When an O vacancy with added NH (charge +6; 1.6 Å into the amorphous InGaZn4O7 from the interface; nearest its centre are O at 1.7 Å, O at 1.8 Å and H at 1.9 Å) in a stack of a-HfO2-coated a-InGaZn4O7 is calculated with PBEsol on HSE06 geometries (remark: atoms' shifts narrowly missed their lab check; one small model of the interface; includes a wider rearrangement of the stack; an unsure alignment; atoms move off their sites; the passivant doesn't stay bonded at the defect), the change in initial-state In 3d binding energy caused by the defect at one atom 4.2 Å from its centre is 0.32 eV, the change in initial-state O 1s binding energy caused by the defect at one atom 4.2 Å from its centre is 0.56 eV, the defect-induced ΔEB(O 1s) (initial state, one atom 4.6 Å from the defect center, lower of 2 distinct values there) is -0.12 eV and the defect-induced O 1s core-level binding energy shift (initial-state approximation, single atom at 4.6 Å from the defect centre, higher-valued of 2 groups there) is 0.20 eV.
We ran PBEsol on HSE06 geometries on N on O's site with added H (charge 0; 4.9 Å into the amorphous InGa3Zn2O8 from the interface; nearest its centre are Zn at 0.8 Å, O at 1.5 Å and H at 2.1 Å) in a stack of a-HfO2-coated a-InGa3Zn2O8 (remark: atoms' shifts narrowly missed their lab check; one small model of the interface; includes a wider rearrangement of the stack) and found that its change in initial-state In 3d binding energy caused by the defect at one atom 2.9 Å from its centre is 0.16 eV, its change in initial-state O 1s binding energy caused by the defect at one atom 2.9 Å from its centre is 0.12 eV, its defect-induced ΔEB(O 1s) (initial state, one atom 3.0 Å from the defect center, lower of 2 distinct values there) is -0.18 eV, its defect-induced O 1s core-level binding energy shift (initial-state approximation, single atom at 3.0 Å from the defect centre, higher-valued of 2 groups there) is -0.10 eV, its change in initial-state O 1s binding energy caused by the defect at one atom 3.1 Å from its centre is -0.16 eV and its initial-state ΔBE(In 3d) due to the defect (avg. of 2 atoms, 3.9 Å from defect center) is -0.05 eV.